First-principles data

Compound	Symmetry	System	Theory	Remark	Result
Sn-substitutional Si in freestanding ML SnO	-	-	r2SCAN+rVV10 + SOC	an unsure charge correction; such values missed their lab check	(2+/1+) thermodynamic transition level above the valence band edge 1.16 eV; (2+/1+) thermodynamic transition level below the conduction band edge 2.24 eV; absolute (+2/+1) transition level (vacuum level = 0) -4.70 eV
rutile GeO2	P42/mnm	Ba on Ge's site	DD-RSH-CAM	the host's gap may be too wide	(0/1-) thermodynamic transition level above the valence band edge 2.32 eV; (0/1-) thermodynamic transition level below the conduction band edge 2.87 eV; (1-/2-) thermodynamic transition level above the valence band edge 2.88 eV; (1-/2-) thermodynamic transition level below the conduction band edge 2.31 eV
4H-SiC	P6₃mc, hexagonal	vanadium substituting for Si, most stable geometry for each charge state	hybrid DFT (HSE06)	not checked against measurements	(0/1-) thermodynamic transition level above the valence band edge 1.98 eV; pressure coefficient of ε(0/-1) − E_V 16 meV/GPa; pressure coefficient of E_C − ε(0/-1) -13 meV/GPa
wurtzite BeO	P63mc	interstitial H, net spin 0 μB at charge +1 and 1 μB at charge 0, in a metastable form at charge +1	hybrid DFT (HSE06)	one charge is never the lowest (negative U)	(1+/0) thermodynamic transition level above the valence band edge 5.77 eV; (1+/0) thermodynamic transition level below the conduction band edge 3.79 eV